First-principles data

trigonal CsAgCeCl₆ (space group P3̄1c) was studied in HSE06, where its calculated smallest direct gap equals 2.09 eV, its calculated electronic band gap Eg with SOC included equals 1.93 eV and its calculated smallest direct gap including spin–orbit coupling (SOC) equals 1.93 eV. Within HSE06, trigonal SrCuPdF₆ (space group P312) is found to have a calculated smallest direct gap of 4.14 eV. rhombohedral CsIn₂NpI₆ (space group R3) was studied in HSE06, where its calculated smallest direct gap equals 2.77 eV. C10H10FeN4O10 (space group P-1) was studied in HSE06, where its calculated smallest direct gap equals 2.47 eV. orthorhombic GeS₂F₁₂ (space group Pnnm) was studied in HSE06, where its calculated smallest direct gap equals 7.25 eV and its calculated electronic band gap Eg with SOC included equals 7.23 eV. monoclinic Na₄AgAuAs₂ (space group C2/m) was studied in HSE06, where its calculated smallest direct gap equals 1.03 eV, its calculated electronic band gap Eg with SOC included equals 0.95 eV and its calculated smallest direct gap including spin–orbit coupling (SOC) equals 0.97 eV. LiGa(BO3)(OH)·H2O (space group Cc) was studied in r²SCAN+rVV10, where its calculated smallest direct gap equals 5.36 eV. Within HSE06, orthorhombic MgZn₂Br₆·6H₂O (space group Immm) is found to have a calculated smallest direct gap of 5.09 eV, a calculated electronic band gap Eg with SOC included of 4.96 eV and a calculated smallest direct gap including spin–orbit coupling (SOC) of 4.96 eV. Rb2CmO3 (space group C2/m) was studied in HSE06, where its calculated smallest direct gap equals 0.53 eV. cubic Li₃SbO₃ (space group I4̄3m) was studied in HSE06, where its calculated smallest direct gap equals 4.09 eV, its calculated electronic band gap Eg with SOC included equals 3.82 eV and its calculated smallest direct gap including spin–orbit coupling (SOC) equals 3.95 eV. Within HSE06, orthorhombic SrCa₃S₄ (space group Cmmm) is found to have a calculated smallest direct gap of 3.40 eV and a calculated electronic band gap Eg with SOC included of 3.37 eV. AgRhPuO6 (space group C2/c) was studied in HSE06, where its calculated smallest direct gap equals 0.80 eV. Na3LiPu3S8 (space group R-3m) was studied in HSE06, where its calculated smallest direct gap equals 1.42 eV. Sr2Pb2SmCu3O8 (space group P4/mmm) was studied in HSE06 (remark: 4f levels left out), where its calculated smallest direct gap equals 2.24 eV and its calculated electronic band gap Eg with SOC included equals 2.19 eV. triclinic C₁₃H₁₀CrO₅ (space group P1̄) was studied in r²SCAN+rVV10, where its calculated smallest direct gap equals 2.38 eV. cubic Fr₂YbAgBr₆ (space group Fm3̄m) was studied in HSE06, where its calculated smallest direct gap equals 2.04 eV.